DFT results

Compound, Symmetry, Case, Theory, Remark, Result
Ti2AlN, P63/mmc, "Sc migration by the vacancy mechanism, on Al's site, paired with a vacancy of Al", RPBE on r²SCAN geometries, the same calculation in r2SCAN missed its lab check; an upper bound; diffusion in real samples may be far faster, activation energy for diffusion including the vacancy formation energy relative to bulk aluminum 3.69 eV
cubic W, Im-3m, "vacancy-assisted Cd migration, on W's site, paired with a vacancy of W", optB86b-vdW on r²SCAN geometries, the same calculation in r2SCAN missed its lab check on differences between solutes, diffusion activation energy at the equilibrium vacancy concentration 4.56 eV; Q at fixed vacancy concentration 1.29 eV
cubic OsAl, Pm-3m, "vacancy-assisted Be migration, on Os's site, paired with a vacancy of Os, rich limits set by the pure elements or spontaneous vacancies, ignoring other compounds", PBEsol on r²SCAN geometries, the same calculation in r2SCAN missed its lab check; an upper bound; diffusion in real samples may be far faster, "activation energy of diffusion with equilibrium vacancies, Os-rich 4.02 eV; activation energy of diffusion with equilibrium vacancies, Al-rich 3.32 eV"
HfB2, P6/mmm, "Zr migration by the vacancy mechanism, on Hf's site, paired with a vacancy of Hf, rich limits set by the pure elements or spontaneous vacancies, ignoring other compounds", r²SCAN, this method missed its lab check; may not be converged with the cell's size; diffusion in real samples may be far faster, "activation energy of diffusion with equilibrium vacancies, Hf-rich 11.28 eV; activation energy of diffusion with equilibrium vacancies, B-rich 8.07 eV"
Ni2Al3, P-3m1, "Y migration by the vacancy mechanism, on Al's site, paired with a vacancy of Al, rich limits set by the pure elements or spontaneous vacancies, ignoring other compounds", PBEsol on r²SCAN geometries, the same calculation in r2SCAN missed its lab check; diffusion in real samples may be far faster, "activation energy of diffusion with equilibrium vacancies, Ni-rich 2.50 eV; activation energy of diffusion with equilibrium vacancies, Al-rich 3.53 eV"
hexagonal Ta₂AlC, P6₃/mmc, "vacancy-assisted Ca migration, starting from Ca on Al's site and a vacancy of Al, whose lowest pair has Ca moved to Ta's site", RPBE on r²SCAN geometries, the same calculation in r2SCAN missed its lab check; an upper bound; diffusion in real samples may be far faster, activation energy for diffusion including the vacancy formation energy relative to bulk aluminum 3.48 eV